Ge dangling bond backed by two Si and one Ge near the interface of SiO$_{2}$ on relaxed Si$_{0.75}$Ge$_{0.25}$(001), 0.9 Å into the Si0.75Ge0.25 from interface 1, total charge 0, reaction: Ge• + HCl → Ge-Cl + H / r2SCAN+rVV10 (remark: one path at one site in one model; the released atom ends up bonded, not free; an end point may not be fully relaxed; more than one step, with one saddle converged; not checked against measurements) / transition-state energy relative to the isolated neutral dangling bond and gas-phase HCl: 0.75 eV
near-interface Si dangling bond with three Si back-bonds at HfSiO$_{4}$/Si(001), 0.6 Å into the Si from interface 1, the upper (001) face of Si against HfSiO4, total charge 0, reaction: among the atoms of Si• + HCl, a step that breaks Cl-H and forms Si-H / HSE06 (remark: one path at one site in one model; a more direct path may be much lower; not checked against measurements) / transition-state energy relative to the isolated neutral dangling bond and gas-phase HCl: 0.90 eV